First-principles data

PBEsol on HSE06 geometries gives a defect pair of N substituting for P and a P vacancy in gallium monophosphide (GaP) (charge 0, spin 1/2, about C1 symmetry, nucleus: P with 4 Ga at 2.34 to 2.44 Å, 2.44 Å from the atom with the most spin) (remark: this charge is never the stable one; the isotropic part lacks core polarization; in a test radical the isotropic part was over 25% off the all-electron value) an isotropic ³¹P hyperfine coupling a of 146 MHz and an axial ³¹P hyperfine coupling b (A∥ = a + 2b) of 18.6 MHz.